Calculated properties

When the Ni(111)/BaO(001) interface is calculated with r2SCAN+rVV10 with HSE06 band edges, the electron barrier is 1.33 eV.
When the Sn(100)/MgO(001) interface is calculated with r2SCAN+rVV10 with HSE06 band edges, the electron barrier is 3.49 eV.
We ran r2SCAN+rVV10 with HSE06 band edges on CsN3(100) (I4/mcm) with an Ir2Si(001) (Pnma) overlayer (remark: this method failed a lab check: a barrier's change between two metals on one substrate) and found that its electron barrier is 2.26 eV and its hole barrier is 3.14 eV.
We ran r2SCAN+rVV10 with HSE06 band edges on Pnma SrNbO3(100) on Pm-3m UO3(110), fit 2 (remark: this method failed a lab check: a barrier's change between two metals on one substrate) and found that its electron barrier is 0.424 eV and its hole barrier is 1.91 eV.
When AlPO4(0001) (P3121) with a Ni(111) (Fm-3m) overlayer is calculated with r2SCAN+rVV10 with HSE06 band edges (remark: this method failed a lab check: a barrier's change between two metals on one substrate), the electron barrier is 3.02 eV and the hole barrier is 4.82 eV.
When InSe(0001) (P63/mmc) with a NbAs2(20-1) (C2/m) overlayer is calculated with r2SCAN+rVV10 with HSE06 band edges (remark: this method failed a lab check: a barrier's change between two metals on one substrate), the electron barrier is 0.218 eV and the hole barrier is 0.904 eV.
We ran r2SCAN+rVV10 with HSE06 band edges on KLaTe2(0001) (R-3m) with a Co2MnSi(211) (Fm-3m) overlayer (remark: this method failed a lab check: a barrier's change between two metals on one substrate) and found that its electron barrier is 0.612 eV and its hole barrier is 1.35 eV.
We ran r2SCAN+rVV10 with HSE06 band edges on P21/c MoO2(100) on Pmc21 ScAlN2(100) [wurtzite (11-20)] (remark: this method failed a lab check: a barrier's change between two metals on one substrate) and found that its electron barrier is 2.55 eV and its hole barrier is 1.66 eV.
When Si2CN4(100) (Aea2) with a MnSb(10-10) (P63/mmc) overlayer is calculated with r2SCAN+rVV10 with HSE06 band edges (remark: this method failed a lab check: a barrier's change between two metals on one substrate), the electron barrier is 3.52 eV and the hole barrier is 2.25 eV.
We ran r2SCAN+rVV10 with HSE06 band edges on Sc2O3(110) (Ia-3) with a Sc5Si3(10-10) (P63/mcm) overlayer (remark: this method failed a lab check: a barrier's change between two metals on one substrate) and found that its electron barrier is 1.04 eV and its hole barrier is 4.64 eV.
When R-3c Ti2O3(01-12) on Cm AlGa3N4(010) [wurtzite (11-20)] is calculated with r2SCAN+rVV10 with HSE06 band edges (remark: this method failed a lab check: a barrier's change between two metals on one substrate), the electron barrier is 0.526 eV and the hole barrier is 3.21 eV.
When AlGa3N4(010) (Cm) [wurtzite (11-20)] with a WN(0001) (P-6m2) overlayer is calculated with r2SCAN+rVV10 with HSE06 band edges (remark: this method failed a lab check: a barrier's change between two metals on one substrate), the electron barrier is 0.375 eV and the hole barrier is 3.36 eV.